hybrid DFT (HSE06) gives near-interface W_Ga in an a-Al₂O₃/a-InGa₃Zn₂O₈ stack (0.6 Å from interface 1 in a-InGa₃Zn₂O₈, coordinated by 4 O) (remark: one site in one model; one charge is only metastable; the glass itself may hold the carrier; includes a wider rearrangement of the stack; a lower state of another sort isn't counted; not converged with the cell's size) a thermodynamic transition level ε(+3/+1) relative to the valence band maximum of amorphous Al₂O₃ of 3.10 eV and a thermodynamic transition level (+3/+1), energy below the conduction band minimum of amorphous Al₂O₃ of 2.34 eV.
DFT (r2SCAN) predicts that an O atom (bonded to 3 Ga; 2.94 Å from the defect) at interstitial H (charge +1; as a hydroxyl; nearest metals Ga at 2.4 Å, Ga at 2.5 Å, Ga at 3.0 Å, Ga at 3.1 Å and Ga at 3.2 Å) in non-crystalline Ga₂O₃ (remark: not checked against measurements; a learned potential made the glass; without the cell's charged background, about 0.2 eV higher per unit of positive charge; with the core hole its sign may differ) has an initial-state contribution to the O 1s binding energy shift from the average over O atoms in the defect-free film of 0.47 eV and an O 1s BE shift (initial state only, same atom, defective minus pristine) of 0.04 eV.
LAK ΔSCF on r²SCAN geometries gives an added O atom (bonded to 3 Ti at 2.20 to 2.27 Å and 2 Zr at 2.23 to 2.34 Å; 1.4 Å outside the electrode's outer plane that the polarization points towards) at interstitial O (1.4 Å outside the electrode's outer plane that the polarization points towards) in a stack of TiN(111)/orthorhombic Hf₀.₅Zr₀.₅O₂/TiN(111) stack (remark: atoms' shifts narrowly missed their lab check; one small model of the interface; the stack's own moments are left out; the oxide's binding energies are probably too high) an O 1s core-electron binding energy (CEBE) from the Fermi level, with one-line calibration to experiment of 531.32 eV.
DD-r²SCAN predicts that the (N_O–La_Zr) defect complex in zircon-type ZrSiO₄ (energetically preferred configuration in each charge state) (remark: the pair may not be bound; not checked against measurements) has a (2−/−) CTL above the VBM of 3.76 eV, a pressure coefficient of the (-1/-2) charge transition level with respect to the valence band edge of 10 meV/GPa and a ∂(E_CBM − ε(-1/-2))/∂P of 17 meV/GPa.
HSE06 on r²SCAN geometries predicts that an In atom (bonded to 6 O; to 5 O without the defect; 2.72 Å from the defect) at interstitial H (charge -1; as a hydroxyl; nearest metals Ga at 2.4 Å, In at 2.6 Å, In at 2.7 Å, In at 2.7 Å and In at 3.2 Å) in a-In–Ga–Zn–O with cation ratio In:Ga:Zn = 10:1:1 (remark: such values missed their lab check, which had only other elements; a learned potential made the glass; metals trap two of the electrons, and in HSE06 such forms are almost never as stable as charge +1; includes a lasting rearrangement of the glass) has a nuclear quadrupole interaction constant C_Q(¹¹⁵In) of 193 MHz.
DFT (r2SCAN) predicts that a Si vacancy with added 3 H near the interface of Si3N4 on Si(001) (3.8 Å into the Si from interface 1) (remark: one site in one model; not checked against measurements) has a passivation energy gain relative to 3 free H atoms (positive = bound), for charge +1 both with and without the added atoms of 9.13 eV.
optB88-vdW on rev-vdW-DF2 geometries gives an ordered monolayer of the phosphonic acid C6H7O3P (R-PO(OH)2 → RPO3H* + ½ H2, R = phenyl) on bare Cu(110) (3.19 molecules per nm², 2 per cell) (remark: this kind of calculation missed its lab check; such changes were mostly too negative; noisy by about 0.05 eV; a thicker slab binds a little more weakly) a work function shift ΔΦ on coating of -1.16 eV.
HSE06 (relaxed in HSE06) predicts that the Cl_O defect in a-In-Ga-Zn-O with a cation ratio of In:Ga:Zn = 3:1:1 (O site with Ga–O = 1.83 Å and In–O = 2.07, 2.20 Å before defect formation) (remark: a learned potential made the glass; not checked against measurements; one site in one model; one of its charges may have a lower form; includes a lasting rearrangement of the glass) has a (−/+) CTL below the CBM of -1.37 eV.
r²SCAN on HSE06 geometries gives Ti on Hf's site next to a vacancy of O in HfO2 (Pca21) (charge +1, spin 1/2, on the O site with 4 Hf at a mean 2.18 Å, about C1 symmetry, nucleus: O with 1 Ti at 1.91 Å and 2 Hf at 2.12 to 2.13 Å, 1.91 Å from the atom with the most spin) (remark: the electron may be partly the host's own; in a test radical the isotropic part was over 25% off the all-electron value) a ¹⁷O isotropic hyperfine coupling constant of 4.65 MHz and an anisotropic ¹⁷O hyperfine coupling constant b (A∥ = a + 2b) of -0.89 MHz.
DFT (r2SCAN) gives an O atom (bonded to 2 In and 1 Zn; to 3 In and 1 Zn without the defect; 3.03 Å from the defect) at an O vacancy with one H 2.2 Å away (charge -1; as H on metal; the missing O was bonded to 2 In and 1 Zn; the metals nearest to the vacant site are In at 1.6 Å, In at 1.8 Å, Zn at 2.3 Å, In at 3.2 Å and In at 3.3 Å) in a-InZnO (In:Zn = 1:1) (remark: such values missed their lab check; a learned potential made the glass; the structure isn't a minimum in HSE06; it may ionize in a larger cell; metals trap two of the electrons, and in HSE06 such forms are almost never as stable as charge +1) an oxygen-17 quadrupolar coupling C_Q of 3.26 MHz and a quadrupolar asymmetry of 0.25.
DFT (r2SCAN) gives a Zn atom (bonded to 4 O; to 5 O without the defect; 2.27 Å from the defect) at an O vacancy holding one H (charge +1; as H on metal; the missing O was bonded to 2 Ga and 2 Zn; nearest metals Zn at 1.7 Å, Ga at 1.9 Å, Ga at 2.3 Å, Zn at 2.4 Å and Ga at 3.4 Å) in a-In–Ga–Zn–O with cation ratio In:Ga:Zn = 1:3:2 (remark: such values missed their lab check; a learned potential made the glass) a ⁶⁷Zn quadrupole coupling constant (C_Q) of -15.5 MHz and a quadrupolar asymmetry of 0.77.
a mean-field microkinetic model on r²SCAN+rVV10//rev-vdW-DF2 (worse than guessing on published processes) gives thermal ALD of CoSi₂ from sequential [Co(iPr-amd)2] and then Si₃H₈ pulses on mixed Co/Si-terminated CoSi₂(110) (doses: 10 Pa for 2 s then 100 Pa for 10 s, with 5 s purges, iPr-amd: N,N'-diisopropylacetamidinate) (remark: this model missed its lab check; the precursor already loosens a ligand as it lands; the model has no sink for the precursor's carbon, so any that stays limits growth; the precursor may be bound too weakly, as this method favours another spin; no growth of CoSi2, with solid C favoured; that may be false, as this functional puts deposition too far uphill) a net areal density of Co atoms added per cycle at 100 °C of 0.00 atoms/nm², a net areal density of Si atoms added per cycle at 100 °C of 0.00 atoms/nm², a net areal density of Co atoms added per cycle at 200 °C of 0.00 atoms/nm² and a net areal density of Si atoms added per cycle at 200 °C of 0.00 atoms/nm².